Calculated properties

At the r2SCAN+rVV10 level, the etch step *WO + *Cl → WOCl(g) (the W is an adatom, and takes Cl from the terrace) on W(110) with 0.9×10¹⁴ cm⁻² Cl adsorbed on the terrace (1.13 nm² cell) (remark: not checked against measurements; the open-shell product is less sure) shows a desorption energy (E$_{des}$) of the gas-phase product of 6.73 eV. At the rev-vdW-DF2//r2SCAN+rVV10 level, the etch step *Al + *NH2 + HCl(g) → *Al-Cl + NH3(g) (HCl turning NH2 into NH3; once the site has reacted with 1 HCl) on AlN(10-10), with one OH on each top Al and one H on each top N (0.93 nm² cell) (remark: not checked against measurements; a better way to the gas may need less; includes a rearrangement after desorption; includes the relief of any strain from the step before; other bonds change too; the surface is metastable, as it has a lower form) shows a desorption energy of the gas-phase product of 0.16 eV. At the HSE06-D3(BJ)//r2SCAN+rVV10 with a CCSD(T) cluster correction level, the etch step (*N)2(*NH)SiF + HF(g) + HF(g) → (*N)(*NH)SiF2 + *NH + HF(g) (HF breaking the Si-N back bond (to *N), with a second HF as the proton's relay) on β-Si3N4(0001) with 6.0 F and 6.0 NH per nm² (1.50 nm² cell) (remark: not checked against measurements; a better way to the gas may need less; the product has a lower form) shows a desorption energy of the gas-phase product of 0.28 eV. According to ωB97M-V//r2SCAN+rVV10, the reaction O-Ga(NMe2)2* + H → O-Ga(NMe2)(NMeCH2)* + H2 (hydrogen abstraction by a radical; following O-H* + Ga(NMe2)3 → O-Ga(NMe2)2* + HNMe2; the grafted Ga is bonded to one O and one OH of the surface) on α-cristobalite SiO$_{2}$(101) with 4.9 single Si-OH groups per nm² (1.63 nm² cell) (remark: not checked against measurements; includes a rearrangement after desorption) has an E$_{des}$ of the gaseous product of -0.07 eV. According to r2SCAN+rVV10, the etch step *RuBr + *Br → RuBr2(g) (the Ru is an adatom, and takes Br from the terrace) on Ru(10$\bar{1}$0) with 1.1×10¹⁴ cm⁻² Br adsorbed on the terrace (0.92 nm² cell) (remark: not checked against measurements; a structure isn't fully relaxed; its electronic state is in doubt; r2SCAN+rVV10's magnetism here may be an artefact; the open-shell product is less sure) has a desorption energy (E$_{des}$) of the gas-phase product of 6.47 eV. At the HSE06-D3(BJ)//r2SCAN+rVV10 level, the etch step *Ga + *PH2 + HF(g) → *Ga-F + PH3(g) (HF turning PH2 into PH3; once the site has reacted with 2 HF) on adsorbate-free GaP(110) (1.25 nm² cell) (remark: not checked against measurements; a better way to the gas may need less; includes a rearrangement after desorption) shows a desorption energy of the gas-phase product of 1.23 eV. At the r2SCAN+rVV10 level, the etch step *TaF3 + *F → TaF4(g) (the Ta is an adatom, and takes F from the terrace) on Ta(110) with 3.3×10¹⁴ cm⁻² F adsorbed on the terrace (1.23 nm² cell) (remark: not checked against measurements; the open-shell product is less sure) shows a desorption energy (E$_{des}$) of the gas-phase product of 3.70 eV and a negative of the adsorption energy of the gaseous product in its most stable adsorbed form found of 3.98 eV. At the HSE06-D3(BJ)//r2SCAN+rVV10 level, the etch step *AsH2 + *AsH → *As + AsH3(g) (AsH3 forming from AsH2 and a neighbouring AsH; once the site has reacted with 3 HCl) on bare GaAs(110) (1.35 nm² cell) (remark: not checked against measurements; a better way to the gas may need less; the product's form varies between like surfaces) shows a desorption energy of the gas-phase product of 1.07 eV. At the HSE06-D3(BJ)//r2SCAN+rVV10 level, the etch step *In + *PH2 + HBr(g) → *In-Br + PH3(g) (HBr turning PH2 into PH3; once the site has reacted with 2 HBr) on bare InP(110) (1.47 nm² cell) (remark: not checked against measurements; a better way to the gas may need less; the reference surface relaxed to a lower form) shows a desorption energy (E$_{des}$) of the gas-phase product of 1.34 eV. According to RPBE//r2SCAN+rVV10, the etch step (*Si)SiCl3 + Cl(g) → *Si• + SiCl4(g) (Cl• breaking the last Si-Si back bond; once the site has reacted with 2 Cl2) on Si$_{0.5}$Ge$_{0.5}$(100)-(2×1) with its dimer atoms each bearing one Cl (at a site where one Si atom starts bonded to Cl at 2.05, Cl at 2.06, Cl at 2.06, Si at 2.46 Å, 1.22 nm² cell) (remark: not checked against measurements; includes the strain of a crowded layer; one random arrangement of the alloy) has a desorption energy (E$_{des}$) of the gas-phase product of -0.21 eV. At the rev-vdW-DF2//r2SCAN+rVV10 level, the reaction O-H* + SnMe(NMe2)3 → O-SnMe(NMe2)2* + HNMe2 (first ligand exchange) on hydroxylated α-phase Al$_{2}$O$_{3}$(0001) at 15.3 bridging OH per nm² (1.37 nm² cell) (remark: not checked against measurements; includes a rearrangement after desorption; other bonds change too) shows a desorption energy E$_{des}$ of the gaseous product of -0.88 eV. At the r2SCAN+rVV10 level, the etch step (*Si)(*SiF)2SiF + H2O(g) → (*Si)(*SiF)2Si(OH) + HF(g) (H2O replacing F) on Si(110), with one F on each top Si atom (1.25 nm² cell) (remark: not checked against measurements; includes a rearrangement after desorption) shows a desorption energy of the gas-phase product of -0.11 eV.